r²SCAN+rVV10 run on P (space group Cmce), cleavage on the (010) plane, black-phosphorus-type structure, axes a < c < b, cut between atomic planes 3.22 Å apart finished: unrelaxed E_sep (opening δ = 0.15 Å) = 0.009 J/m², unrelaxed E_sep (opening δ = 0.3 Å) = 0.030 J/m², unrelaxed E_sep (opening δ = 0.45 Å) = 0.059 J/m², unrelaxed E_sep (opening δ = 0.6 Å) = 0.091 J/m², unrelaxed E_sep (opening δ = 0.64 Å) = 0.100 J/m², unrelaxed E_sep (opening δ = 0.8 Å) = 0.135 J/m²
r²SCAN run on Pt (space group Fm3̄m, #225), cleavage fracture on (311) planes, cleaved between atomic layers spaced 1.19 Å apart (remark: a lower, probably false magnetic state was set aside) finished: unrelaxed E_sep (opening δ = 1.05 Å) = 2.345 J/m², unrelaxed E_sep (opening δ = 1.4 Å) = 3.007 J/m², unrelaxed E_sep (opening δ = 1.9 Å) = 3.640 J/m², unrelaxed E_sep (opening δ = 2.6 Å) = 4.089 J/m², unrelaxed E_sep (opening δ = 3.6 Å) = 4.301 J/m², energy per unit area to pull the two halves far apart without relaxation = 4.356 J/m²